{"compound": "MoP2O7", "space_group": "C2/c", "method": "r²SCAN+U shifted to the HSE06 gap", "long-wavelength limit of the optical refractive index n∞": 1.85, "electronic dielectric constant": 3.42, "n at 589 nm": 1.92, "birefringence Δn at long wavelengths": 0.110, "refractive-index anisotropy at 589 nm": 0.052, "threshold energy for direct absorption of 1 per micrometer [eV]": 1.92}
{"compound": "LaMnSi", "space_group": "P4/nmm", "method": "r²SCAN", "net spin moment [μB/atom]": 0.00, "experiment": "saturation moment per atom 0.08 μB (PbFCl type)"}
{"compound": "CsAu3S2", "space_group": "P-3m1", "method": "r²SCAN+rVV10 shifted to the HSE06 gap", "ordinary refractive index at 589 nm": 2.74, "n (E ∥ c, λ = 589 nm)": 2.41}
{"compound": "Ga5V6", "space_group": "P6_3/mmc", "method": "r²SCAN", "dNN(Ga–Ga) [Å]": 2.55, "dNN(V–V) [Å]": 2.55, "nearest-neighbour V–Ga distance [Å]": 2.56}
{"compound": "AgBiCs4", "space_group": "C2/c", "method": "r²SCAN", "ΔE_hull [meV atom⁻¹]": 51, "cohesive energy [eV/atom]": 1.59, "mass density [g/cm^3]": 4.42, "energy of formation including the spin-orbit interaction [eV/atom]": -0.277}
{"compound": "In2O5Zn2", "space_group": "P6_3/mmc", "method": "r²SCAN shifted to the HSE06 gap", "ordinary refractive index at 589 nm": 2.10, "n (E ∥ c, λ = 589 nm)": 2.06, "experiment": "In2O5Zn2 (phase not stated): refractive index 2.4 (film, approximate value)"}
{"compound": "C4H3N3O4", "space_group": "P2_1/c", "method": "r²SCAN+rVV10 shifted to the HSE06 gap", "long-wavelength limit of the optical refractive index n∞": 1.83, "electronic dielectric constant": 3.36, "n at 589 nm": 1.90, "birefringence Δn at long wavelengths": 0.468, "refractive-index anisotropy at 589 nm": 0.536, "Abbe value": 15}
{"compound": "BiMoO4", "space_group": "Cmcm", "method": "r²SCAN+U", "electron occupation of the 2p subshell per oxygen atom": 4.9, "O 2p-band center vs. EF (occupied states) [eV]": -4.65}